Computed values

Calculations on In2Ga2AlSb5 (space group Imm2) (+1.5% biaxial strain in the (001) plane) with PBE+D3(BJ) yield a theoretical band gap of 0.00 eV.
Calculations on La2Ti2O7 (space group Cmc21) (-3.6% uniaxial strain along [010], other dimensions held) with WC yield a theoretical band gap of 2.78 eV. In experiments on unstrained La2Ti2O7 (P21), the optical gap is 4.0 eV.
Calculations on 2H-AlN with GW (G₀W₀@PBEsol) yield a theoretical band gap of 5.77 eV. When it is measured, the band gap is 6.28 eV (hexagonal, 0 K).
With hybrid DFT (HSE06), we obtain for tetragonal PbLa2GeO6 (space group No. 123) a theoretical band gap of 0.00 eV.